First-principles data

1. Nb₂PtSe₄S₂ [No. 12]: r2SCAN+rVV10 bulk modulus 42 GPa
2. ZrTaV₂Ge₂ [No. 99]: r²SCAN bulk modulus 164 GPa
3. Ti₂Au₂C [No. 166]: r²SCAN bulk modulus 156 GPa
4. Nd₂O₂S [No. 164]: r²SCAN bulk modulus 115 GPa
5. Sc5Te6 [P-3m1]: r2SCAN+rVV10 bulk modulus 56 GPa
6. GdMgIn [No. 189]: r²SCAN bulk modulus 56 GPa
7. HfMnSb₂ [No. 164]: r²SCAN bulk modulus 68 GPa
8. CeNiB₄ [No. 139]: r²SCAN bulk modulus 198 GPa
9. Sr₂CoRu₃Si₄ [No. 115]: r²SCAN bulk modulus 83 GPa
10. Mn₂Pt₃Cu [No. 47]: r²SCAN bulk modulus 190 GPa
11. LaZrNi₈B₂ [No. 191]: r²SCAN bulk modulus 176 GPa
12. Y₃C₂ [No. 164]: r2SCAN+rVV10 bulk modulus 58 GPa
13. LiNbO3-type MnSnO₃: r2SCAN+U bulk modulus 180 GPa; vs observed: MnSnO3 (perovskite, Pnma): bulk modulus = 196 GPa (powder, isothermal, high-pressure phase, extrapolated to zero pressure, K' assumed 4, diamond anvil cell XRD)
14. Ca₆PdAg₅ [No. 65]: r²SCAN bulk modulus 42 GPa
15. RuMo₂Te₄ [No. 2]: r2SCAN+rVV10 bulk modulus 47 GPa
16. Sr2ZnGa [P21/m]: r²SCAN bulk modulus 30 GPa
17. M'-TmTaO₄: r²SCAN bulk modulus 158 GPa
18. ordered In₀.₈Ga₀.₂Sn [No. 65]: r²SCAN bulk modulus 47 GPa
19. Zr₂Te [No. 12]: r²SCAN bulk modulus 102 GPa
20. Ti₄Pd₂Zn₅ [No. 10]: r²SCAN bulk modulus 120 GPa
21. BaNi2Ga5 [Immm]: r²SCAN bulk modulus 70 GPa
22. Sc₃AuAl₃Ge₂ [No. 189]: r²SCAN bulk modulus 103 GPa
23. TaPdPt₂ [No. 59]: r²SCAN bulk modulus 267 GPa
24. Sc₃Zn₂In [No. 123]: r²SCAN bulk modulus 79 GPa